Simulation summary

At the r2SCAN meta-GGA level, Y2MgAu4In [P4/mmm] shows a modulus of rigidity (G) of 21.1 GPa, a modulus of elasticity in tension of 59.0 GPa, a transverse contraction ratio of 0.40, a density ρ of 11 g/cc, an incompressibility K of 96.2 GPa and a universal anisotropy index (5G_V/GR + KV/KR − 6) of 0.09.